Computed values

- non-crystalline InGaZnO4, Zn atom (bonded to 4 O; to 5 O without the defect; 2.24 Å from the defect) at an O vacancy (charge 0; the missing O was bonded to 1 In and 3 Zn; nearest metals In at 1.5 Å, Zn at 2.0 Å, Zn at 2.1 Å, Zn at 2.2 Å and Ga at 3.9 Å): HSE06 on r2SCAN geometries (remark: such values missed their lab check; a learned potential made the glass) quadrupole coupling C_Q of ⁶⁷Zn -16.2 MHz